Calculated properties

formula, symmetry, case, theory, remark, result
orthorhombic CoNiSi2, "Pmn21, No. 31", "(0 1 0) surface, 10.3 Å film", GGA-PBEsol, -, electronic DOS in a window of about ±0.2 eV centered on the Fermi energy 0.686 states/eV per atom
trigonal SnGe2S3, "P3m1, No. 156", "(11-20) surface, 3.8 Å film", GGA-PBEsol, -, nearest-neighbor distance averaged over all atoms 2.475 Å; film thickness (nucleus to nucleus) 2.291 Å; shortest interatomic distance 2.443 Å
SrCo2As2, I4/mmm, "(101) surface, 7.4 Å film", r²SCAN, -, work function 4.0 eV
orthorhombic SiO2, "Ima2, No. 46", "neutral O-site vacancy (VO) (site 3 of 3), 36-atom cell, Si-rich", GGA-PBE, -, formation energy 1.0 eV
rhombohedral FePd, "R-3m, No. 166", "(11-20) surface, 8.0 Å film", GGA-PBE, -, work function 4.5 eV
orthorhombic Ni3Sn, "Pmmn, No. 59", "(1 0 0) surface, 6.4 Å film", r²SCAN, doubtful: it includes the strain energy of another functional's geometry, surface energy σ 1.6 J/m²
tetragonal GaAlN2, "P-4m2, No. 115", "(1 0 0) surface, 11.0 Å film", DFT-LDA, -, electron affinity (EA) 3.9 eV
BiSbO2Br2, -, 2D sheet, r²SCAN, doubtful: the cell and its end members may not have kept one structure, ΔE_mix vs. isostructural 2D BiOBr and 2D SbOBr -18.48 meV atom⁻¹